Calculated properties

With DFT-PBEsol, we obtain for HP2-SiS2 (space group P21/c) a heat of formation of -0.7 eV/atom. In experiments on SiS2 (Ibam), the formation enthalpy is -250.6 kJ/mol (298 K). With r2SCAN+rVV10, we obtain for orthorhombic NiPd₂V₄ (space group Cmmm) a heat of formation of -0.1 eV/atom. With BLYP, we obtain for hexagonal CrIr₂ (space group P6̄2m) (remark: doubtful: it includes the strain energy of another functional's geometry) a heat of formation of -0.1 eV/atom. Calculations on hexagonal CaIn₂LaRh₄ (space group P6̄m2) with BEEF-vdW (remark: doubtful: it includes the strain energy of another functional's geometry) yield a heat of formation of -0.5 eV/atom. With TM, we obtain for tetragonal ordered In₀.₂₅Ga₀.₅Al₀.₂₅As (space group I4̄) (remark: doubtful: it includes the strain energy of another functional's geometry) a heat of formation of -0.3 eV/atom. Calculations on GeSbTe3 (space group P21/m) with rVV10 yield a heat of formation of -0.1 eV/atom. With BEEF-vdW, we obtain for B19 PtV (space group Pmma) (remark: doubtful: it includes the strain energy of another functional's geometry) a heat of formation of -0.5 eV/atom. Calculations on monoclinic ordered AgAl₀.₇₅Ga₀.₂₅S₂ (space group C2) with DFT-PBEsol (remark: doubtful: it relaxed to a cell whose proportions differ from the given one's by over 8%) yield a heat of formation of -0.7 eV/atom. Calculations on Hf4GaSnN2 (space group P-6m2) with DFT-PBEsol yield a heat of formation of -1.2 eV/atom. Calculations on monoclinic Ca₃Ge₄Zn₂ (space group C2/m) with PET-OMAD-S (machine-learned potential) yield a heat of formation of -0.5 eV/atom. Calculations on monoclinic Au₃Ge₂Sn₂ (space group C2/m) with DFT-PBEsol (remark: doubtful: it relaxed to a cell whose proportions differ from the given one's by over 8%) yield a heat of formation of -0.1 eV/atom. Calculations on triclinic Ba₄BiO₂P₂SbZn₄ (space group P1) with DFT (r2SCAN) yield a heat of formation of -1.3 eV/atom.